First-principles data

C₄H₉NO₃ in P2₁2₁2₁, No. 19
functional: r²SCAN+D4
remark: doubtful
hole mass (harmonic mean over directions): 2.305 m_e

CrO (chromium oxide) in P4₂/mmc, No. 131, biaxially strained by -2.4% in the (001) plane
functional: r2SCAN
volume: 11.2 Å³/atom

CSe₂ in Pa3̄, No. 205, at 3 GPa
functional: r²SCAN+rVV10
remark: doubtful
electron effective mass: 1.35 m_e

BaAg₂MnS₄ (barium silver manganese sulfide) in I222, No. 23, under +0.75% shear between [001] and [100]
functional: PBEsol+DMFT
largest lasting moment of a d shell in the paramagnet: 3.310 μB
largest instantaneous moment of a d shell: 3.534 μB

NbSn₂S₆ (niobium tin sulfide) in P3̄1m, No. 162
functional: r²SCAN+rVV10
formation energy: -0.74 eV/atom

Sr3LaTa2Fe2O12 in P1, spins ferromagnetic
functional: r2SCAN
lattice constant a: 5.629 Å
lattice constant b: 5.639 Å
lattice constant c: 7.984 Å
density: 6.994 g/cm³
mean distance to the nearest neighbour: 2.091 Å

Hf-Zn-In-Pb compound Hf₆Zn₄InPb in I4/mmm, No. 139, (001) plane strained biaxially by +3%, remaining dimensions unchanged
functional: HSE06
density of states within about 0.4 eV of the Fermi level: 0.600 states/eV per atom
energy relative to the unstrained cell: 24.67 meV/atom
mean in-plane stress, positive in tension: 6.347 GPa

Cu₂CdSiSe₂Te₂ in C2, No. 5, uniaxial [001] strain of -3%
functional: PET-OMAD-S (machine-learned potential)
volume: 24.4 Å³/atom